First-principles data

the Si vacancy near the interface of a SiO₂ layer on 4H-SiC(11̄00) (site coordinated to 4 C in the 4H-SiC layer, at a distance of 5.6 Å from interface 2) was studied in TASK (remark: one site in one model; one charge is only metastable; the same calculation in HSE06 missed its lab check), where its transition level above valence band of 4H-SiC (-3/-4) equals 3.02 eV.